| crystal | space group | method | remark | result |
|---|---|---|---|---|
| 10^19.48 cm⁻³ Na-doped SnSe from growth at 300 °C and anion share 1 | - | VASP (PBEsol) | an upper limit | log10 of the compensating charge per cm³ 12 |
| Ce2BiN2 | I4/mmm | DFT-r2SCAN | - | density 7.93 g/cm³; energy above competing phases -121 meV/atom; cohesive energy 5.44 eV/atom; states at Fermi level 0.23 per eV per atom |